Within r2SCAN, C15 TiFe2 (space group Fd-3m) is found to have a net spin moment of 1.13 μB/atom.

tetragonal Zn2PtO4 (space group No. 95) was studied in r²SCAN shifted to the HSE06 gap, where its refractive index for 589 nm light polarised normal to the c axis equals 2.34 and its c-axis refractive index at 589 nm equals 2.35.

orthorhombic Bi2InNbO7 (space group No. 74) was studied in r2SCAN, where its abs(CQ) for Nb equals 63.8 MHz and its highest Nb NQR frequency equals 10.6 MHz.

tetragonal CuAl2S4 (space group No. 121) was studied in r2SCAN, where its Fermi-level DOS projected onto Cu 3d orbitals (per eV per Cu atom) equals 1.01, its Fermi-level DOS projected onto Al 3p orbitals (per eV per Al atom) equals 0.030 and its Fermi-level DOS projected onto S 3p orbitals (per eV per S atom) equals 0.46.

Sr3RhZn (space group Pmmn) was studied in r2SCAN, where its unscreened plasma frequency equals 3.10 eV, its RMS Fermi velocity equals 4.55 ×10⁵ m/s, its ρλ equals 24.6 ×10⁻¹⁶ Ω m², its lowest free-carrier plasma energy equals 2.45 eV, its ħω_p (max) equals 3.69 eV and its resistivity scaling figure of merit ρλ for the best axis equals 19.8 ×10⁻¹⁶ Ω m².

Within r2SCAN, tetragonal FeNi2Ir (space group No. 123) is found to have a magnetic polarization J of 1.30 T and a spin polarization at EF of 4 %.

NiCoP2S6 (space group C2) was studied in r²SCAN+rVV10, where its cell volume per atom equals 18.7 Å^3/atom.

triclinic Mg7(HAsO4)4(AsO4)2 (space group No. 2) was studied in r2SCAN, where its elastic stiffness C44 equals 54.7 GPa, its elastic stiffness C55 equals 46.6 GPa, its elastic stiffness C66 equals 42.5 GPa, its elastic stiffness C14 equals -10.9 GPa, its elastic stiffness C15 equals -4.4 GPa and its elastic stiffness C16 equals 4.7 GPa.

Within r2SCAN, orthorhombic RbLiBaF4 (space group No. 63) is found to have an average Bader charge of Rb of 0.88 e, an average Bader charge of Li of 0.91 e, an average Bader charge of Ba of 1.70 e and an average Bader charge of F of -0.87 e.

cubic SrNi3Rh4O12 (space group No. 204) was studied in r²SCAN+U, where its lightness (L*) equals 63, its CIELAB a* equals -2, its b* value equals 0.00 and its C* equals 2.

cubic NaIr4P12 (space group No. 204) was studied in r2SCAN, where its bare intraband plasma frequency ħω_p equals 1.71 eV, its solar-weighted absorptance of an optically thick sample equals 66 %, its VLT (10 nm film) equals 54 % and its interband ε2 averaged over 800–2500 nm equals 4.4.

rhombohedral TaV2Mo2 (space group No. 166) was studied in r2SCAN, where its shortest V–Mo bond length equals 2.63 Å and its shortest Ta–Mo bond length equals 2.70 Å.

monoclinic TlNiNpSe3 (space group No. 11) was studied in r²SCAN+rVV10, where its shortest Ni–Se bond length equals 2.38 Å, its shortest Np–Se bond length equals 2.84 Å and its shortest Tl–Se bond length equals 3.27 Å.

monoclinic Ca3Au2Zn4 (space group No. 12) was studied in r2SCAN, where its cell volume per atom equals 21.8 Å^3/atom.

Within r2SCAN, tetragonal TaNi2Zn (space group No. 123) is found to have an E_form of -0.23 eV atom⁻¹.

rhombohedral Ag3BiSe3 (space group No. 148) was studied in r²SCAN+rVV10, where its bulk modulus K equals 38 GPa.